DFT results

When Fe on Si's site in 4H-SiC in P63mc (4H polytype, charge -1, spin 5/2, on the hexagonal site of Si, about C3v symmetry, nucleus: C with 3 Si at 1.84 to 1.85 Å and 1 Fe at 2.01 Å, 2.01 Å from the atom with the most spin) is calculated with HSE06 hybrid DFT, the smallest-magnitude principal value of the ¹³C hyperfine tensor is 1.79 MHz, the principal ¹³C hyperfine coupling constant of intermediate magnitude is 1.79 MHz, the largest-magnitude principal component of the carbon-13 HFC tensor is 9.20 MHz and the core-polarization contribution to the ¹³C isotropic hyperfine coupling constant is -2.24 MHz.